1. CoCu2 in I4/mmm, +2% biaxial strain in the (110) plane: DFT (PBE) magnetic moment per atom 0.55 μ_B/atom